Calculated properties

formula & symmetry & theory & result \\
\hline
CrK2RbF6 & Fm-3m & r²SCAN+U & magnetization M 0.30 μB/atom \\
YPdAs & P63mc & r²SCAN & density 7.51 g cm⁻³; decomposition energy ΔE$_d$ (compound minus competing phases) 17 meV atom⁻¹; cohesive energy 4.99 eV/atom; density of states at the Fermi energy 0.12 per eV per atom \\